Computed values

HISS gives a Zr substitutional on Ta (site 2 of 4) in Ta₄WTiC₆ in P3m1, #156 (sublattice concentration 1/16) a DOS near EF (about ±0.4 eV) of 0.233 states/eV per atom.